DFT results

r²SCAN predicts that a-Ga-Zn-O (Ga:Zn = 5:1) containing an F_i defect (charge: -1, species: fluoride, F neighbors: Ga 1.96 Å, Ga 2.03 Å) (remark: a learned potential made the glass) has a highest local vibrational mode frequency of the defect (harmonic, frozen host) of 387 cm-1 and an AIM charge q(F) of that atom of -0.80 e.

r²SCAN gives Cl_O in a-In2O3 (charge +1, as a chloride ion, with Cl bonded to In at 2.42 Å, In at 2.72 Å, In at 2.75 Å) (remark: a learned potential made the glass) a highest local vibrational mode frequency of the defect (harmonic, frozen host) of 308 cm-1 and an AIM charge q(Cl) of that atom of -0.61 e.

r²SCAN predicts that a-InGaZnO (In:Ga:Zn = 1:1:2) with one O atom replaced by Cl (charge +1, as a chloride ion, with Cl bonded to Zn at 2.35 Å, Zn at 2.40 Å, Ga at 2.67 Å) (remark: a learned potential made the glass; a lower form exists) has a highest local vibrational mode frequency of the defect (harmonic, frozen host) of 219 cm-1 and an AIM charge q(Cl) of that atom of -0.64 e.

r²SCAN predicts that interstitial O in amorphous Ga-Zn oxide (Ga:Zn = 1:1) (charge -2, as an oxide ion, with O bonded to Ga at 1.85 Å, Ga at 1.89 Å, Ga at 1.91 Å) (remark: a learned potential made the glass) has a highest local vibrational mode frequency of the defect (harmonic, frozen host) of 712 cm-1 and an AIM charge q(O) of that atom of -1.31 e.

r²SCAN gives interstitial Cl in amorphous In-Ga-Zn oxide (In:Ga:Zn = 1:2:1) (charge -1, as a chloride ion, with Cl bonded to Zn at 2.31 Å, Zn at 2.78 Å, In at 2.93 Å) (remark: a learned potential made the glass; a lower form exists) a highest local vibrational mode frequency of the defect (harmonic, frozen host) of 249 cm-1 and an AIM charge q(Cl) of that atom of -0.69 e.

r²SCAN predicts that interstitial Cl in a non-crystalline In-Ga-Zn mixed oxide (In:Ga:Zn = 2:1:1 by moles of metal) (charge -1, as a chloride ion, with Cl bonded to Zn at 2.30 Å, In at 2.74 Å, In at 2.85 Å) (remark: a learned potential made the glass) has a highest local vibrational mode frequency of the defect (harmonic, frozen host) of 253 cm-1 and an AIM charge q(Cl) of that atom of -0.67 e.

r²SCAN predicts that a-In-Zn-O (In:Zn = 1:5) containing an F_i defect (q = -1, μ3-fluoride, Zn–F = 2.12, 2.15, 2.19 Å) (remark: a learned potential made the glass) has a highest local vibrational mode frequency of the defect (harmonic, frozen host) of 322 cm-1 and an AIM charge q(F) of that atom of -0.81 e.

r²SCAN predicts that O at an interstitial site in low-density amorphous InGaZnO4, ρ = 5.24 g cm⁻³ (charge -2, as an oxide ion, with O bonded to Ga at 1.91 Å, Zn at 1.94 Å, Zn at 2.25 Å, In at 2.29 Å) (remark: a learned potential made the glass) has a highest local vibrational mode frequency of the defect (harmonic, frozen host) of 525 cm-1 and an AIM charge q(O) of that atom of -1.29 e.